Calculated properties

Formula & Symmetry & Method & Computed band gap [eV] \\
\hline
Pd$_3$TeS$_4$Se & #146 & HSE06+D3(BJ) & 0.0 \\
NbTaAsSb & #7 & DFT (PBEsol) & 0.0 \\